First-principles data

Compound; System; Method; Remark; Result
amorphous ternary oxide containing gallium and zinc in a mole ratio of 1 to 2; "O atom (neighbours Ga at 1.85 Å (which has 4 O), Ga at 1.89 Å (5 O), Zn at 1.97 Å (4 O); H at 2.25 Å; 2.25 Å from the defect) at interstitial H (charge 0; as H on metal; nearest metals Zn at 1.8 Å, Zn at 2.3 Å, Zn at 2.4 Å, Ga at 2.7 Å and Ga at 2.8 Å)"; HSE06 on r2SCAN geometries; "a learned potential made the glass; the structure isn't a minimum in HSE06; this form is never the stable one in HSE06"; "isotropic ¹⁷O hyperfine coupling -31.1 MHz; principal ¹⁷O hyperfine value (smallest in size) -16.6 MHz; principal ¹⁷O hyperfine value (middle in size) -16.9 MHz; principal ¹⁷O hyperfine value (largest in size) -59.8 MHz"
product complex for the gas-phase ligand-exchange reaction ZrF4 + Al(C2H5)3 → Zr(C2H5)F3 + Al(C2H5)2F; multiplicity = 1; ωB97X-D3(BJ); -; "Zr-F distance (bond that the reaction breaks) 2.15 Å; Zr-F Mayer bond order (bond that the reaction breaks) 0.38; Al-C distance (bond that the reaction breaks) 4.36 Å; Al-C Mayer bond order (bond that the reaction breaks) 0.00; Zr-C distance (bond that the reaction forms) 2.18 Å; Zr-C Mayer bond order (bond that the reaction forms) 1.03"